Computed values

At the r²SCAN+rVV10 level, Hf substituting for Te (6-fold site) in Te4O9 (R-3) (1 in 16) shows a lattice constant a of 9.380 Å, a lattice constant c of 14.36 Å, a mean distance from the doped site to its 6 nearest neighbours of 2.057 Å and a change in volume per atom of 0.440 %. According to DFT (r2SCAN), Sn₄Ti₆Hf (R3̄m, no. 166) has a lattice constant a of 5.693 Å and a lattice constant c of 22.48 Å. At the DFT (r2SCAN) level, the point defect Cl_Si in C40 CrSi₂ (on 1 of 18 sublattice sites) shows a lattice constant a of 4.398 Å, a lattice constant c of 6.394 Å, a mean distance from the doped site to its 10 nearest neighbours of 2.593 Å and a change in volume per atom of 2.777 %. According to DFT (r2SCAN), Au8Sn (I4/mmm) has a lattice constant a of 8.917 Å and a lattice constant c of 4.100 Å. According to DFT (r2SCAN), Ga₂Ni₂ScLa (P3̄m1, no. 164) has a lattice constant a of 4.275 Å and a lattice constant c of 6.967 Å. According to DFT (r2SCAN), Sn2Si6C5Ge3 (Pm) has a lattice constant a of 6.181 Å, a lattice constant b of 3.405 Å and a lattice constant c of 11.79 Å. At the DFT (r2SCAN) level, the point defect Ga_Ir in A15 IrCr₃ (on 1 of 8 sublattice sites) shows a lattice constant a of 4.606 Å, a mean distance from the doped site to its 12 nearest neighbours of 2.555 Å and a change in volume per atom of -0.348 %. At the DFT (r2SCAN) level, the point defect Al_Ga in GaNbTiC (P6₃mc, no. 186) (doped with 12.5% aluminum) shows a lattice constant a of 3.083 Å, a lattice constant c of 13.60 Å, a mean distance from the doped site to its 12 nearest neighbours of 2.961 Å and a change in volume per atom of 0.223 %.